Calculated properties

monoclinic ordered CsK0.5Rb0.5PtC2 (space group Cm, no. 8) (-1% biaxial strain in the (010) plane) was studied in HSE06, where its calculated energy gap equals 1.81 eV.
RbInC2O6 (space group R-3) was studied in GGA-PBEsol, where its ΔH_f equals -1.66 eV per atom.
Within r²SCAN, Rh2ZnB2 (space group I4/mmm) is found to have a mean density of states in a window of roughly ±0.2 eV centred on E_F of 0.235 states/eV per atom, a free-carrier plasma energy averaged over all directions of 3.572 eV, an ω_p (basal plane) of 4.135 eV, a ħω_p,c of 2.021 eV, a (ρλ)_avg over directions of 19.49 10⁻¹⁶ Ω m² and a resistivity–mean free path product in the basal plane of 14.86 10⁻¹⁶ Ω m².
Within LDA, trigonal RbNaTeCl6 (space group P312, no. 149) is found to have an electron band mass of 1.11 mₑ.
Within HSE06, MoRh3Ga2 (space group P4/mmm) is found to have a bulk modulus of 248 GPa.
rhombohedral ordered Ag3AuTe1.5Se0.5 (space group R3, no. 146) was studied in r²SCAN, where its electron band mass equals 0.23 mₑ.
Within SG4, monoclinic ordered Cd0.2Mg0.4Zn0.4S0.2Te0.8 (space group Cm, no. 8) is found to have a direction-averaged hole mass m_h (harmonic mean) of 0.463 mₑ and a mixing energy relative to CdZn4STe4 and CdMg4STe4 in the Imm2 structure of 9.212 meV atom⁻¹.
ilmenite-type ZnSnO3 (space group R-3, no. 148) (+3.6% uniaxial strain along [0001]) was studied in r²SCAN (remark: without LO-TO splitting), where its highest optical phonon frequency at Γ equals 621 cm^-1.